Simulation summary

Formula & Symmetry & Method & ħω_p (intraband, unscreened) [eV] & Minimum Drude plasma frequency over polarization directions [eV] & Lowest volume plasmon energy E$_p$ [eV] & Q$_{LSP}$ (−ε′/ε″) at 633 nm & Solar absorptance α$_s$ (opaque) [%] & Luminous transmittance of a 10 nm thick film [%] \\
\hline
Ta$_2$CuZn intermetallic & P4mm & r2SCAN meta-GGA & 5.82 & 4.85 & 18.82 & 0.11 & 38 & 25 \\